Calculated properties

1. trigonal RhSn₄ (space group P3₁21), (101̄0) facet, terminated by half a plane of Sn over Sn: DFT (r2SCAN) tensile surface stress averaged over directions 0.6 N/m
2. Heusler Co₂MnSi (space group Fm3̄m), (110) facet, terminated by Co₂MnSi over Co₂MnSi: DFT (r2SCAN) tensile surface stress averaged over directions 1.9 N/m
3. orthorhombic Na₃NiH₅ (space group Cmcm), (100) facet, terminated by NaH over NaNiH₃: DFT (r2SCAN) tensile surface stress averaged over directions 0.2 N/m
4. 3R-CaSi₂, (0001) facet, terminated by half a plane of Ca over Si: DFT (r2SCAN) tensile surface stress averaged over directions 0.4 N/m
5. BaIr2In9 (space group P6/mmm), (11-20) surface, ending in half a plane of In over 2 In and BaIr2In3: DFT (r2SCAN) tensile surface stress averaged over directions 1.0 N/m
6. tetragonal LaNiRuSi₂ (space group I4̄m2), (001) facet, terminated by half a plane of La over Si: DFT (r2SCAN) tensile surface stress averaged over directions 1.1 N/m
7. orthorhombic BaAu₂P₄ (space group Fddd), (012) facet, terminated by Au over P: DFT (r2SCAN) tensile surface stress averaged over directions 0.6 N/m
8. tetragonal Ni₂B (space group I4/mcm), (110) facet, terminated by half a plane of Ni over Ni: DFT (r2SCAN) tensile surface stress averaged over directions 2.5 N/m
9. rhombohedral ordered Mg₀.₈Zn₀.₂Se (space group R3m), (112̄0) facet, terminated by Mg₄ZnSe₅ over Mg₄ZnSe₅: r2SCAN+rVV10 tensile surface stress averaged over directions 0.2 N/m
10. BaMo6S8 (space group R-3), (01-12) surface, ending in half a plane of S over Mo: DFT (r2SCAN) tensile surface stress averaged over directions 0.6 N/m
11. β-TeO2 (space group Pbca), (021) surface, ending in O over Te: r2SCAN+rVV10 tensile surface stress averaged over directions 0.2 N/m
12. telluropalladinite (Pd₉Te₄), (110) facet, terminated by 3 Pd over Pd: DFT (r2SCAN) tensile surface stress averaged over directions 1.3 N/m
13. Ti4SiC2 (space group Cmcm), (100) surface, ending in Ti4SiC2 over Ti4SiC2: DFT (r2SCAN) tensile surface stress averaged over directions 2.2 N/m
14. CaHf2Rh3 (space group P4/mmm), (100) surface, ending in half a plane of CaHf2 over 3 Rh: DFT (r2SCAN) tensile surface stress averaged over directions 2.2 N/m
15. D019 WCo₃, (101̄0) facet, terminated by 2 Co over WCo: DFT (r2SCAN) tensile surface stress averaged over directions 2.1 N/m
16. orthorhombic LaAgIn₂ (space group Cmcm), (010) facet, terminated by La over 2 In: DFT (r2SCAN) tensile surface stress averaged over directions 0.7 N/m
17. Sn2H3CPO3Cl2 (space group P-1), (001) surface, ending in Sn over Cl: r2SCAN+rVV10 tensile surface stress averaged over directions 0.0 N/m
18. rhombohedral ordered ZnTe₀.₂Se₀.₈ (space group R3m), (112̄0) facet, terminated by Zn₅TeSe₄ over Zn₅TeSe₄: DFT (r2SCAN) tensile surface stress averaged over directions 0.3 N/m
19. tetragonal CeMg (space group P4/mmm), (001) facet, terminated by half a plane of Mg over Ce: DFT (r2SCAN) tensile surface stress averaged over directions 0.7 N/m
20. damiaoite (PtIn₂), (110) facet, terminated by PtIn₂ over PtIn₂: DFT (r2SCAN) tensile surface stress averaged over directions 1.2 N/m
21. rhombohedral SbSiTe₃ (space group R3̄), (101̄7) facet, terminated by Te over Te (out of SiTe), Si (out of SiTe), Sb, Te and Te: r2SCAN+rVV10 tensile surface stress averaged over directions 0.2 N/m
22. tetragonal BaIr₂P₂ (space group I4/mmm), (103) facet, terminated by Ir over P: DFT (r2SCAN) tensile surface stress averaged over directions -0.2 N/m
23. orthorhombic Ba₈IrPt₂Au (space group Cmmm), (001) facet, terminated by half a plane of Ba₂Au over Pt: DFT (r2SCAN) tensile surface stress averaged over directions 0.3 N/m
24. CsIO3 (space group R3m), (11-20) surface, ending in O over CsIO: DFT (r2SCAN) tensile surface stress averaged over directions 0.0 N/m